First-principles data

compound	symmetry	case	functional	remark	workfunction [eV]
inverse Heusler Fe2CoSi	F-43m, no. 216	(110) surface, 3.9 Å film	r2SCAN+rVV10	-	4.78
HfTa2Nb2	-	slab cut parallel to the (0001) plane, about 10 Å thick (on the ordered crystal's own axes), with V for the outermost Ta	DFT-PBEsol	-	4.16
CrRu2	Pnma	(100) surface, 10.3 Å film	r2SCAN+rVV10	-	4.51
TaNb2C2	R-3m, no. 166	(11-20) surface, 6.3 Å film	hybrid DFT (HSE06)	-	3.31
Hf2TaIr	P4/mmm, no. 123	(110) surface, 6.9 Å film	HSEsol	-	4.49
Ti5Ru3	P4/mmm, no. 123	(110) surface, 10.8 Å film	HISS	-	4.49
Bi3Te2Se2	C2/m, no. 12	(001) surface, 14.8 Å film	rVV10	-	4.21
TiPdP	-	slab cut parallel to the (001) plane, about 11 Å thick (on the ordered crystal's own axes), with Zr for the outermost Ti	hybrid DFT (HSE06)	-	3.41
Co8N	Fm-3m, no. 225	(111) surface, 8.2 Å film	hybrid DFT (HSE06)	doubtful: the run may have ended in a false, metastable or unconverged electronic or spin state	4.80
Ca3YZr2N6	C2/m, no. 12	(010) surface, 10.0 Å film	DFT (r2SCAN)	-	3.89
Sc4CoPd2Zn	R-3m	(10-10) surface, 4.0 Å film	r2SCAN+rVV10	-	3.16
NbReS2Te2	Imm2	(110) surface, 10.2 Å film	DFT-PBEsol	-	4.71